Li₄TeSeO₈ (P222₁) by SOGGA (remark: doubtful: it includes the strain energy of another functional's geometry) -> energy of mixing from Li2TeO4 and Li2SeO4 in the P4122 structure 6.951 meV/atom